{"compound": "oxidative-addition intermediate for RuCl2(CO)2(g) + N2H4(g) → Ru(NH2)2Cl2(CO)2(g)", "system": "total spin 0, having both the existing and the new bonds", "method": "PBE0-D3(BJ)//ωB97X-D3(BJ)", "remark": "not checked against measurements", "enthalpy relative to the separated reactants at 298 K [kJ/mol]": -191.6}
{"compound": "bare Ge(100) in the p(2×2) buckled-dimer reconstruction", "system": "O atom (in MoO2; bonded to Mo) of the adsorbed product of the step MoO2Cl* → MoO2* + Cl* (earlier: MoO2Cl2 dissociates at its bond to Cl), surface coverage 0.78 nm⁻²", "method": "HSE06 ΔSCF on r2SCAN+rVV10 geometries", "remark": "its lab check passed, but had no case like this; the product may have lower forms; less sure, as electrons probably drifted into a level that the hole pulls down", "O 1s binding energy (referenced to the vacuum level of the adsorbate-free surface, calibrated to one measured line) [eV]": 534.68}
{"compound": "tantalum interstitial in amorphous Ti35Al15N50", "system": "relaxation started from the biggest holes in the network, averaged over sites", "method": "r2SCAN meta-GGA", "remark": "not checked against measurements; a learned potential made the glass; an estimate, as the glass settled further at some sites", "insertion energy relative to bulk Ta [eV]": 0.38}
{"compound": "wurtzite AlN", "system": "Sc–Si defect pair (Sc_Al–Si_Al), charge +1, C1 symmetry, atom: the defect's Si, with 4 N as neighbours", "method": "HSE06 at r2SCAN's lattice", "largest wavenumber from the one-atom partial Hessian (rest of the lattice frozen) [cm⁻¹]": 578}
{"compound": "indium gallium oxide (amorphous, 1 In per 5 Ga)", "system": "H atom (of a hydroxyl; nearest O at 0.969 and 2.34 Å; its O has Ga at 1.87 Å (which has 4 O), Ga at 1.99 Å (5 O)) at interstitial H (charge +1; as a hydroxyl; nearest metals Ga at 2.4 Å, Ga at 2.5 Å, Ga at 2.6 Å, Ga at 3.0 Å and Ga at 3.4 Å)", "method": "r2SCAN meta-GGA", "remark": "such values missed their lab check, which had only other elements; a learned potential made the glass", "C_Q (e²qQ/h) of ²H [MHz]": 0.285, "electric field gradient asymmetry parameter": 0.05}
{"compound": "indium zinc oxide (amorphous, 1 In per 1 Zn)", "system": "O atom (bonded to 2 In and 2 Zn at 1.93 to 2.20 Å) (the higher in coupling of 2 such), non-defective cell, melt-quench realization 7", "method": "LAK on r2SCAN geometries", "remark": "such values missed their lab check; a learned potential made the glass", "C_Q (e²qQ/h) of ¹⁷O [MHz]": 1.28}
{"compound": "water-induced Si–O bond scission in aqueous Si(OH)2F-OSi(OH)3 (a molecular model of SiO2)", "system": "6 additional explicit water molecules, pure water, associative mechanism", "method": "r2SCAN-D4/SMD//B3LYP-D4", "remark": "this method missed its lab check", "Gibbs free energy of the reactant complex relative to the separated reactants at 25 °C [kJ/mol]": -14.3, "G(TS1) − G(separated reactants) for Si–O formation at 25 °C [kJ/mol]": 22.1, "G_rel of the 1st intermediate (adduct, T = 25 °C, referenced to separated reactants) [kJ/mol]": 15.7, "relative Gibbs energy of the adduct INT2 (25 °C, separated reactants as zero) [kJ/mol]": 24.0, "free energy of the third activated complex (H transfer) relative to the sum of the individual reactant free energies at 25 °C [kJ/mol]": 29.0, "G_rel of the 3rd intermediate (adduct, T = 25 °C, zero at isolated reactants) [kJ/mol]": 33.2}
{"compound": "clean (10-10) surface of InN", "system": "reaction NH3(g) → NH2* + H* (dissociative adsorption; NH2 goes to the In atom and H to the N atom) at two top atoms that face each other across a trough (bare In and bare N), 1.61 nm² surface cell", "method": "rev-vdW-DF2//r2SCAN+rVV10", "remark": "r2SCAN+rVV10 missed its lab check on barriers", "energy barrier measured from the adsorbed state [eV]": 0.13, "apparent activation energy (TS relative to the separated reactants) [eV]": -1.20, "backward reaction barrier [eV]": 0.29}
{"compound": "tetragonal rutile SnO2", "system": "N–N defect pair (N_O–N_O), charge 0, spin 1, about C2h symmetry, nucleus: O with 3 Sn at 2.06 to 2.07 Å, 2.93 Å from the atom with the most spin, mean of 4 alike", "method": "PBEsol on HSE06 geometries", "Fermi contact hyperfine coupling a_iso of ¹⁷O [MHz]": -0.55, "¹⁷O dipolar hyperfine coupling T (A∥ = a_iso + 2T) [MHz]": -1.77, "e²qQ/h for ¹⁷O [MHz]": 6.26, "atomic spin population (Voronoi partitioning) [electrons]": 0.020}
{"compound": "gallium zinc oxide (amorphous, 2 Ga per 1 Zn)", "system": "O atom (neighbours Ga at 1.86 Å (which has 3 O), Zn at 1.92 Å (4 O), Ga at 1.94 Å (5 O); 4.65 Å from the defect) at an O vacancy holding one H (charge 0; as H on metal; the missing O was bonded to 3 Ga; nearest metals Ga at 2.2 Å, Ga at 2.3 Å, Ga at 2.4 Å, Ga at 2.7 Å and Zn at 3.0 Å)", "method": "HSE06 on r2SCAN geometries", "remark": "not checked against measurements; a learned potential made the glass; this form is never the stable one in HSE06", "¹⁷O isotropic hyperfine coupling constant [MHz]": -75.0, "¹⁷O hyperfine principal value (smallest in magnitude) [MHz]": -57.0, "oxygen-17 principal hyperfine parameter A of intermediate magnitude [MHz]": -57.0, "¹⁷O hyperfine principal value (largest in magnitude) [MHz]": -111}
{"compound": "wurtzite Al0.67Sc0.33N(0001) film sandwiched between Ti-terminated TiN(111) electrodes under short-circuit conditions", "system": "8 cation planes thick, ordered alloy with zigzag chains of the rarer cation, rock-salt TiN strained to fit the film, abrupt single-domain model, with Al in place of all the outermost cations at its top interface, polarized away from the top interface", "method": "PBEsol with a finer k-mesh on r2SCAN+rVV10 geometries", "remark": "the same calculation in HSE06 missed its lab check; the electrode is strained by up to 5.6%", "n-type SBH (polarization away from the interface) [eV]": 0.50, "n-type SBH (polarization into the interface) [eV]": 1.55, "p-type Schottky barrier with polarisation pointing away from the interface [eV]": 2.51, "p-type Schottky barrier with polarisation pointing towards the interface [eV]": 1.46}
{"compound": "pristine Ta(110)", "system": "surface Ta atom (bonded to 10 Ta, and to C and O of the adsorbate; level with the adsorbate-free surface's top heavy atom; one of 4 alike) beside the adsorbed product of the step Ru(dmbd)(CO)3 → Ru(dmbd)(CO)2* + CO* (dmbd = 2,3-dimethylbutadiene), surface coverage 0.81 nm⁻²", "method": "r2SCAN ΔSCF on r2SCAN+rVV10 geometries", "remark": "its lab check passed, but had no case like this; the product may have lower forms", "Ta 4f7/2 core-level binding energy (CLBE, Fermi-level reference, aligned to one measured peak) [eV]": 22.24, "EB(Ta 4f7/2) − EB(substrate Ta 4f7/2) [eV]": 0.67, "initial-state contribution to the substrate-referenced tantalum 4f7/2 binding-energy shift [eV]": 0.72, "screening component of the substrate-referenced tantalum 4f7/2 binding-energy shift [eV]": -0.05}
{"compound": "Be-alloyed rock-salt ZnO containing 4 Be in place of Zn per 16 formula units", "system": "single SQS realization, relaxed to zero stress then held at constant strain, P1 symmetry, a ≤ b ≤ c in the pseudocubic frame, monodomain state at 0 K", "method": "r2SCAN+rVV10 with PBEsol's Born charges and ε∞", "remark": "this method missed its lab check; the rock-salt cell is probably only metastable; the rock-salt cell is far from its ideal form; functionals give different forms of the rock-salt cell", "lowest principal static k-value": 15.3, "middle principal value of the diagonalised static permittivity tensor": 22.5, "max. principal static k-value": 35.7}
{"compound": "zinc blende AlAs", "system": "Sn in an interstitial position (Sn_i), minimum-energy geometry along the jump path", "method": "r2SCAN meta-GGA", "remark": "a rival form or path lies close; not checked against measurements", "trace of the relaxation volume tensor for q = +2, EF at the VBM [Å^3]": 26.6, "relaxation volume in charge state +2 with the Fermi level at the conduction band minimum [Å^3]": 20.3}
{"compound": "hexagonal Al3Ir intermetallic", "space_group": "P63/mmc, hexagonal", "system": "free-standing 0.46 nm diameter [10-10] nanowire, 8 atoms/cell, cell formula Al6Ir2", "method": "RPBE on rescaled r2SCAN geometries", "remark": "not checked against measurements; partly reconstructed from the ideal cut", "E − E_bulk per atom at 0 K [eV atom⁻¹]": 1.275, "excess energy per unit nominal surface area at 0 K [J m-2]": 1.50}
{"compound": "hydroxylated α-cristobalite SiO2(101) (single silanols, 4.9 OH/nm²)", "system": "band of the O-H stretch of weakly hydrogen-bonded OH bonded to Si (one mode per cell) at the reacting site after the step O-H* + SiMe3(NEt2) → O-SiMe2(NEt2)* + CH4, cell area 1.6 nm²", "method": "r2SCAN+rVV10", "remark": "the product may have lower forms", "mean length of the bonds involved in the stretch [angstrom]": 0.967, "interatomic force constant along the bond axis, from the Cartesian Hessian [eV/Å²]": 47.5, "d(H···O) [angstrom]": 2.31}
{"compound": "CH3OH(ads) → CH2OH(ads) + H(ads) on Ru(10-15) at an O precoverage of 8.9 nm⁻²", "system": "surface cell area 1.35 nm²", "method": "harmonic transition-state theory on rev-vdW-DF2", "remark": "this method missed its lab check on clean surfaces' barriers; the layer rearranges into a higher form than its reference, and a lower one may exist; the search may have missed a lower arrangement of the layer", "log₁₀ of the forward rate constant kf (s⁻¹) at 200 °C": 3.2, "log₁₀ of the forward rate constant kf (s⁻¹) at 300 °C": 4.7, "log₁₀ of the forward rate constant kf (s⁻¹) at 400 °C": 5.8, "log10 kb (s⁻¹ per site, unit coverages) at 300 °C": 9.3}
{"compound": "bare β-Mo2N(001)", "system": "ordered monolayer of the phosphonic acid C18H39O3P (R-PO(OH)2 → RPO3H* + ½ H2, R = octadecyl), 3.69 molecules per nm², 2 per cell", "method": "BEEF-vdW on rev-vdW-DF2 geometries", "remark": "not checked against measurements; r2SCAN+rVV10's magnetism here may be an artefact; the uncoated surface has a lower, rebuilt form; protons moved, so the layer isn't quite the equation's product", "ΔE_rxn per molecule (vs uncoated surface + gas, negative if favourable) [eV]": -3.88}
{"compound": "BN", "space_group": "F-43m", "system": "C on N's site next to C on N's site, in its lowest form at each charge", "method": "r2SCAN meta-GGA", "remark": "not checked against measurements", "lowest eigenvalue of the elastic dipole tensor in charge state -1, with the Fermi level at the VBM (positive for lattice expansion) [eV]": 2.4, "second-largest principal value of the elastic dipole tensor Pij at q = -1 with the Fermi level at the valence band edge (positive sign for expansion) [eV]": 11.8, "maximum principal elastic dipole, charge -1, EF − E_VBM = 0 (positive for expansion) [eV]": 14.6}
{"compound": "N_O + H near the interface of amorphous Al2O3 on amorphous In3GaZn2O8", "system": "2.4 angstroms inside the In3GaZn2O8 (amorphous) from interface 1", "method": "HISS", "remark": "one site in one model; a metastable level in HSE06; the glass itself may hold the carrier; the passivant doesn't stay bonded at the defect; the same calculation in HSE06 missed its lab check", "trap energy ET − EV for the +1/0 transition, with respect to the a-In3GaZn2O8 valence band [eV]": 0.98}
{"compound": "gaseous SiCl2(NHtBu)", "system": "name: (tert-butylamido)dichlorosilicon", "method": "CCSD(T)//ωB97X-D3(BJ)", "remark": "not checked against measurements", "ionisation energy (vertical) [eV]": 7.92, "adiabatic ionisation energy [eV]": 6.61, "vertical electron affinity [eV]": 1.19, "electron affinity E(optimized neutral) − E(optimized anion) [eV]": 2.26, "vertical detachment energy (VDE) of the anion [eV]": 3.23}
{"compound": "hydroxylated (0001) surface of α-Al2O3 at a bridging OH coverage of 15.3 nm⁻²", "system": "band of the O-H stretch of weakly hydrogen-bonded OH bonded to two Al (the lower in wavenumber of 2 such; one mode per cell) at the reacting site before the step O-H* + O-SiMe2(NMe2)* → (O)2SiMe2* + HNMe2 (earlier: SiMe2(NMe2)2 binds at O-H and loses NMe2 as HNMe2), cell area 1.4 nm²", "method": "r2SCAN+rVV10", "remark": "such values missed their lab check in r2SCAN+rVV10; rough for a hydrogen-bonded group", "fundamental frequency in the Morse oscillator model [cm⁻¹]": 3666}
{"compound": "amorphous Ga-Zn oxide (Ga:Zn = 1:1)", "system": "O atom (bonded to 2 Ga and 2 Zn; 3.64 Å from the defect) at interstitial H (charge -1; as H on metal; nearest metals Zn at 1.6 Å, Zn at 1.8 Å, Ga at 2.9 Å, Zn at 3.2 Å and Zn at 3.3 Å)", "method": "LAK on r2SCAN geometries", "remark": "such values missed their lab check; a learned potential made the glass; usually not the lowest form at this charge; the sign means little, as η is near 1", "C_Q (e²qQ/h) of ¹⁷O [MHz]": -2.37}
{"compound": "first transition state in the aqueous cleavage of the Sc-N bond of ScCl2(H2O)-NHSc(OH)2(H2O) (a cluster model of ScN) by H2O2 (keeping its O-O bond)", "system": "3 further explicit waters, etchant at 1 mol/L, a path on which the metal first binds the new group; at this point: Sc-O forms", "method": "ωB97M-V/SMD//B3LYP-D4", "Sc–N(leaving group) Wiberg bond index": 0.42, "IAO atomic charge at the Sc centre [e]": 1.17, "IAO partial charge of the leaving nitrogen atom [e]": -0.99, "Sc-O WBO (bond being formed)": 0.08}